Calculated properties

crystal; space group; system; functional; remark; result
TiNiCuZn intermetallic; #216; -; DFT (PBEsol); -; average volume per atom 12.5 Å3/atom
CdZnS2; P-4m2; +0.8% uniaxial strain along [001]; DSH; -; calculated smallest valence-to-conduction band gap at the same k-point 2.945 eV
calcium osmium ruthenium oxide (CaOsRuO₆); #149; -; DFT (r2SCAN); doubtful; lowest zone-centre optic mode frequency (negative when imaginary) 153.8 cm^-1
MgHgZn2Se4; R3m; on the lattice of MgHgZn2S4; r²SCAN0+SOC; -; calculated smallest valence-to-conduction band gap at the same k-point 2.481 eV
lead mercury sulfide (Pb₂HgS₃); #63; -; DFT (PBEsol); -; bulk modulus 57 GPa
cadmium gallium sulfide (Cd₂Ga₂S₅); #164; -; DFT (LDA); -; "single-crystal elastic constant C33 75.13 GPa; single-crystal elastic constant C44 17.99 GPa; Poisson's ratio (Hill) 0.313"
barium lanthanum chloride (BaLaCl₅); #15; -; DFT (PBEsol); -; average volume per atom 26.5 Å3/atom
Cu2ZrS3; C2/m; -; PET-OMAD-S+D3(BJ) (machine-learned potential); -; formation energy per atom -0.98 eV/atom
Zn₅S₄Te; #160; -; PET-MAD-S 1.6 (machine-learned potential); -; "lowest zone-centre optic mode frequency (negative when imaginary) 40.19 cm^-1; average κL at 300 K 12.46 W/m·K; κph(300 K) perpendicular to the c axis 14.37 W/m·K; lattice thermal conductivity in the c direction at 300 K 8.627 W/m·K; lattice thermal conductivity (κxx + κyy + κzz)/3 at 300 K with one isotope per element 13.01 W/m·K"
WSeTe; #6; -; HSE06+D3(BJ); -; average volume per atom 21.4 Å3/atom
TaCr₂ intermetallic; #227; -; DFT (PBEsol); -; near-Fermi-level density of states (DOS, window half-width ≈ 0.2 eV) 1.003 states/eV per atom
ZnSiN2; R3m; on the lattice of ZnGeN2; PBEsol0; -; calculated band gap Eg 2.24 eV
ZrAu intermetallic; #129; -; PET-OMAD-S (machine-learned potential); -; bulk modulus 131 GPa
Mg₄CuAg₃Al₄ intermetallic; #10; -; DFT (PBEsol); -; formation energy per atom -0.17 eV/atom
MnCo₂Al intermetallic; #225; under biaxial strain of -1.2% in the (111) plane; DFT (PBEsol); -; lowest zone-centre optic mode frequency (negative when imaginary) 249.2 cm^-1
Hg₂Be₂STe₃; #25; -; AM05; doubtful: it includes the strain energy of another functional's geometry; formation energy per atom -0.22 eV/atom
Ta3Al5; Fmm2; -; MACE-MPA-0 (machine-learned potential); -; "G_VRH 50.92 GPa; Young's modulus (Voigt–Reuss–Hill average) 137.2 GPa; Poisson's ratio (Hill) 0.347; longitudinal acoustic velocity (polycrystalline average) 5.056 km/s; S-wave velocity of the polycrystalline material 2.447 km/s; Debye temperature (elastic) 321.3 K"
TiLi; P4/nmm; -; hybrid DFT (HSE06); doubtful; "near-Fermi-level density of states (DOS, window half-width ≈ 0.2 eV) 0.654 states/eV per atom; mean Fermi velocity ⟨vF⟩ 3.338 10⁵ m/s"
CoPt₂NiAl₄ intermetallic; #65; -; DFT (r2SCAN); -; near-Fermi-level density of states (DOS, window half-width ≈ 0.2 eV) 0.444 states/eV per atom
Zn8Sn3GeO16; Cm; -; r²SCAN+D3(BJ); -; electron band mass 0.24 m₀
Hf2SiGe; Amm2; -; DFT (PBEsol); -; average volume per atom 17.2 Å3/atom
Co₃NiFe₄ intermetallic; #229; -; HSEsol; -; net magnetic moment μ 2.53 μB per atom
GeNb₃C₃Sn; #25; under biaxial strain of +1.5% in the (001) plane; r²SCAN+rVV10; -; "near-Fermi-level density of states (DOS, window half-width ≈ 0.2 eV) 0.464 states/eV per atom; energy relative to the unstrained structure 2.836 meV per atom; average of the two in-plane principal stresses (tension taken as positive) 1.714 GPa"
zinc aluminum indium oxide (Zn₂Al₃InO₈); #166; -; MACE-MPA-0 (machine-learned potential); -; formation energy per atom -2.45 eV/atom
B₂AsP; #115; 3/3 superlattice; hybrid DFT (HSE06); -; calculated band gap Eg 1.66 eV
ZrHf₃C₂N₂; #99; -; hybrid DFT (HSE06); -; formation energy per atom -1.49 eV/atom
B3 BeS; -; under 3 GPa pressure; DFT (PBEsol); without LO-TO splitting; highest phonon wavenumber at q = 0 (without LO–TO splitting) 601 cm^-1
VSn intermetallic; #139; -; DFT (LDA); -; "near-Fermi-level density of states (DOS, window half-width ≈ 0.2 eV) 0.720 states/eV per atom; mean Fermi velocity ⟨vF⟩ 3.160 10⁵ m/s"
nickel silicide (NiSi₂); #123; -; OFR2; -; "near-Fermi-level density of states (DOS, window half-width ≈ 0.2 eV) 0.362 states/eV per atom; mean Fermi velocity ⟨vF⟩ 6.428 10⁵ m/s"
LaAg₂Al₂ intermetallic; #139; uniaxial strain ∥ [110]: +3%; hybrid DFT (HSE06); without LO-TO splitting; highest phonon wavenumber at q = 0 (without LO–TO splitting) 341 cm^-1
LiAlTe2; P-3m1; -; DFT (PBEsol); -; electron band mass 0.25 m₀
Ba2GeO4; Fddd; -; SCAN+rVV10; -; hole effective mass (harmonic mean over directions) 2.023 m₀